| compound | case | method | remark | Arrhenius activation energy for molecular desorption (250 °C) [eV] | log10(k_des/s⁻¹) for molecular desorption at 150 °C | log10(k_des/s⁻¹) for molecular desorption at 250 °C | log10(k_des/s⁻¹) for molecular desorption at 350 °C |
|---|---|---|---|---|---|---|---|
| a-Si3N4 with 4.3 NH2/nm² and 4.3 NH/nm² | (cyclopentadienyl)tris(dimethylamido)hafnium adsorbed on a full inhibitor layer of CF3COOH (bound by CF3COOH + NH2* → C2O2F3* + NH3; 3.4 per nm²), less one molecule per cell,, lateral cell area: 1.16 nm² | transition-state theory on HSE06-D3(BJ)//r2SCAN+rVV10 | not checked against measurements; one patch of a glass that a learned potential made; the slab has a lower form; with estimated vibrations | 0.83 | 9.2 | 11.1 | 12.4 |